DFT results

H-terminated Ge(111) (one H per surface Ge atom), etch step (*Ge)Si(OH)3 + HF(g) + H2O(g) → *GeH + H2O(g) + SiF(OH)3(g) (HF breaking the last Si-Ge back bond, with H2O as the proton's relay), 1.25 nm² supercell
functional: rev-vdW-DF2//r2SCAN+rVV10
remark: r2SCAN+rVV10 missed its lab check on barriers
activation barrier relative to the adsorbed reactants: 1.01 eV
ΔE‡ measured from the separated reactants: -0.04 eV
reverse barrier from the adsorbed products: 1.55 eV